Formula; Space group; System; Theory; Remark; Result
Si at the coincidence interface of Cu(111) with Ta-terminated trigonal Ta2N(0001); -; one solute atom per 0.72 nm², matched at 13:9 surface cells, rotated by 13.9°, Ta2N strained by -1.2% and -1.2%; RPBE; "the same calculation in r2SCAN missed its lab check; an idealized interface, with no sites tried inside the Ta2N; the conductor would break within itself first"; free-surface minus interface segregation energy per solute atom (Rice-Wang, negative = embrittling), with the solute on the Ta2N fracture surface 0.00 eV
OSG network (SiCOH) of composition Si27C18O45H54 with 1.5 silicon atoms per CH3 group; -; one Ne atom, saddle point at a single cell's diffusion bottleneck, whose center is 2.07 Å from the closest atom of the guest-free glass, closest contact d(Ne–H) = 2.48 Å; r2SCAN+rVV10; the glass is a bond-switching model; "highest harmonic vibrational wavenumber of the guest in the rigid glass 150 cm⁻¹; 2nd highest harmonic eigenfrequency of the guest with the glass immobilised 30 cm⁻¹"
Si–C bond cleavage by HF in the low-k organosilicate cluster model Si(OH)3-CH3 in aqueous solution; -; 3 further explicit waters, etchant at 1 mol/L, a second alternative to the lowest path found, dissociative path; ωB97M-V/SMD//B3LYP-D4; "this method missed its lab check; rough, as a constrained structure stands in for a saddle"; activation free energy at 25 °C (largest rise from the reactants or any earlier minimum) 184.5 kJ/mol
Al3Sc; #221; Ti on Al's site at the antiphase boundary on (111), one half-crystal displaced by 1/2[1-10] relative to the other; r²SCAN; not checked against measurements; "segregation energy at the site closest to the fault plane (negative = bound) -0.039 eV; minimum segregation energy among sites near the fault, negative if attractive -1.107 eV; Δγ per 1% of sites (dilute random solution estimate) -11.5 mJ/m²"
NbSi2; #180; randomly placed Si atoms on Nb sites, concentration 10% on the niobium sublattice, 3.2 per 100 sites overall; LDA on PBEsol geometries; many defects may have changed form on relaxing; Fermi-level DOS per atom 0.34 states/(eV atom)
Ta; #229; migration of the Ag interstitial; RPBE on r2SCAN geometries; the same calculation in r2SCAN missed its lab check; height of the highest saddle point above the substitutional configuration of the diffusing atom 4.56 eV
[Hf(C5H7O2)(OH)(H2O)4]²⁺(aq); -; "pentagonal bipyramidal, singlet, ligand bound by 2 carbonyl O; ligand, in any protonation state: acetylacetonate"; B3LYP-D4/C-PCM with no outer waters; -; highest normal-mode frequency (harmonic) 3903 cm⁻¹
gas-phase dissociation W(CO)4(NCMe)⁺ → W(CO)3(NCMe) + CO⁺; -; NCMe: acetonitrile; ωB97M-V//ωB97X-D3(BJ); "not checked against measurements; far from the other functionals"; 0 K dissociation energy 9.16 eV
zincblende SiGe; -; nearest-neighbor v_Si–F_i pair, atomically ordered alloy, net magnetization 2 μB/cell (q = -1), 1 μB/cell (q = -2); DD-r2SCAN; "the same atoms are lower as another defect; the spin is unsure; such barriers missed their lab check, and real ones can be far lower"; "electron capture barrier Eb (classical, CCD, initial charge state q = -1) 0.01 eV; Eb (Marcus), electron capture, q = -1 0.01 eV; hole capture barrier from Marcus theory (initial charge state -2) 1.26 eV"
dissociative electron capture by gaseous MoHCl2 to give MoCl2 + H⁻; -; -; ωB97M-V//ωB97X-D3(BJ); not checked against measurements; thermodynamic threshold energy at 0 K 1.71 eV
Si-I; -; Au_i, charge 0, spin 1/2, about Td symmetry, nucleus: Si with 4 Si at 2.35 to 2.36 Å, 9.74 Å from the atom with the most spin, mean of 12 alike; HSE; "this charge is never the stable one; probably depends on the cell's size; the isotropic part lacks core polarization"; "²⁹Si principal hyperfine coupling constant (smallest in magnitude) -3.12 MHz; median-magnitude eigenvalue of A(²⁹Si) -3.29 MHz; ²⁹Si principal hyperfine coupling constant of largest magnitude -4.08 MHz"
the reaction CH3CH2CH* → CH3CH2C* + H* on Ni(111); -; -; r2SCAN+rVV10//rev-vdW-DF2; not checked against measurements; energy of reaction with all species adsorbed separately -0.53 eV